{"formula": "YAgGe", "sg": "P-62m", "xc": "r2SCAN", "resistivity × MFP, worst axis [×10⁻¹⁶ Ω m²]": 241}
{"formula": "Sc2MgNi3", "sg": "P4/mmm", "xc": "r2SCAN", "G [GPa]": 46.0, "Young's modulus [GPa]": 120, "Poisson's ratio": 0.31, "mass per unit volume [g/cm³]": 5.35, "bulk modulus under hydrostatic loading [GPa]": 106, "universal anisotropy factor AU": 0.30}
{"formula": "Zr-Au-In compound Zr2AuIn", "sg": "Pmmm, #47", "xc": "r2SCAN", "ΔEf [eV/atom]": -0.47}
{"formula": "SrFeF5", "sg": "C2/c", "xc": "r2SCAN+U", "K0 [GPa]": 68}
{"formula": "zirconium tin phosphide (Zr5SnP2)", "sg": "I4/mcm, #140", "xc": "r2SCAN", "density of states at the Fermi energy including spin-orbit interaction [per eV per atom]": 0.79}
{"formula": "Co-Ni-Cu compound CoNi5Cu2", "sg": "I4/mmm, #139", "xc": "r2SCAN", "magnetic moment per atom [μB/atom]": 0.00}
{"formula": "CsCmW2O8", "sg": "C2/c, #15", "xc": "r2SCAN", "total magnetic moment [μB per formula unit]": 0.00}
{"formula": "Ba4RhCu2Zn", "sg": "P-6m2", "xc": "r2SCAN+rVV10", "ΔEf [eV/atom]": -0.13}